DFT results

When an O atom (bonded to 2 Ga and 1 Zn; 3.61 Å from the defect) at interstitial H (charge -1; as a hydroxyl; nearest metals Ga at 2.2 Å, Ga at 2.5 Å, Ga at 2.7 Å, Zn at 2.8 Å and In at 3.0 Å) in amorphous InGaZnO4 is calculated with DFT-r2SCAN (remark: not checked against measurements; a learned potential made the glass; metals trap two of the electrons, and in HSE06 such forms are almost never as stable as charge +1; includes a lasting rearrangement of the glass; without the cell's charged background, about 0.2 eV higher per unit of positive charge; with the core hole its sign may differ), the initial-state O 1s core-level shift (CLS) from the mean O binding energy in the defect-free film is -0.97 eV and the initial-state O 1s core-level shift (CLS) from the same atom's binding energy in the pristine structure is -0.38 eV.